DFT results

Q: What does PBEsol give for cleavage through a sheet of interstitial O in the (0001) plane of Co (P63/mmc) (4.78 O per nm² or 1 per 4 primitive cells of the plane, neutral cell, cut between atomic planes 1.98 Å apart, with O on the relaxed surface after cleaving)?
A: The net Bader charge of oxygen is -0.90 e, the nearest O–Co separation is 1.826 Å, the z(O) − z(topmost host atom) is 1.10 Å and the local magnetic moment on O is 0.11 Bohr magnetons.

Task: estimate the r2SCAN result for interstitial H in zinc-blende AlAs (F-43m) (net spin 0 μB at charge +1 and 1 μB at charge 0) (remark: one charge is never the lowest (negative U)).
Answer: mass-weighted atomic displacement between the relaxed +1 and 0 charge states 5.09 amu^½ Å and largest shift in atomic position between the relaxed +1 and 0 charge states 1.73 Å

Q: What does LAK on r²SCAN geometries give for an O atom (bonded to 2 In and 2 Zn at 1.92 to 2.21 Å) in a-In-Zn-O (cation ratio In:Zn = 1:2) (defect-free, quenched sample 7) (remark: such values missed their lab check; a learned potential made the glass)?
A: The ¹⁷O C_Q is -1.33 MHz.

Q: What does r2SCAN give for an In atom (bonded to 6 O; 3.91 Å from the defect) at interstitial H (charge -1; as H on metal; nearest metals Zn at 1.7 Å, Zn at 1.7 Å, Zn at 2.9 Å, Zn at 3.1 Å and Zn at 3.2 Å) in amorphous In-Zn oxide (In:Zn = 1:5) (remark: not checked against measurements; a learned potential made the glass; usually not the lowest form at this charge; without the cell's charged background, about 0.2 eV higher per unit of positive charge; with the core hole its sign may differ)?
A: The initial-state In 1s core-level shift (CLS) from the mean In binding energy in the defect-free film is 0.11 eV and the change in the atom's initial-state In 1s binding energy on introducing the defect is 0.10 eV.

Q: What does PBE0-D3(BJ)//ωB97X-D3(BJ) give for the silyl-transfer reaction MoCl4 + Si2Cl6 → Mo(SiCl3)Cl3 + SiCl4 in the gas phase (remark: not checked against measurements)?
A: The enthalpy barrier at 298 K with respect to the free reactants on the triplet potential energy surface is 165.2 kJ mol⁻¹.

Task: estimate the r2SCAN result for an O atom (neighbours Ga at 1.77 Å (which has 4 O), Ga at 1.78 Å (4 O); 1.89 Å from the defect) at an O vacancy (charge +2; the missing O was bonded to 3 Ga; nearest metals Ga at 2.4 Å, Ga at 2.7 Å, Ga at 2.8 Å, Ga at 3.0 Å and Ga at 3.0 Å) in amorphous Ga2O3 (remark: such values missed their lab check; a learned potential made the glass).
Answer: ¹⁷O C_Q -5.73 MHz and electric field gradient asymmetry parameter 0.48

Q: What does r2SCAN give for a Si dangling bond (backed by two Si and one Ge) with B in place of the Si near the interface of HfO2/SiO2 on Si0.75Ge0.25(001) strained to Si (0.5 Å into the Si0.75Ge0.25 from interface 1, the upper (001) face of Si0.75Ge0.25 against SiO2) (remark: one site in one model; shallow levels aren't counted)?
A: The equilibrium charge state with EF = E_VBM of Si0.75Ge0.25 is 0.00 e and the equilibrium charge state with EF at the conduction band edge of Si0.75Ge0.25 is -1 e.

Task: estimate the r2SCAN result for H-decorated C_Si near the interface of SiO2 on 4H-SiC(11-20) (0.9 Å into the 4H-SiC from interface 1) (remark: one site in one model; not checked against measurements).
Answer: passivation energy E_pass vs. H2 molecules at EF = Ev + Eg/2 of 4H-SiC (exothermic if negative) -0.25 eV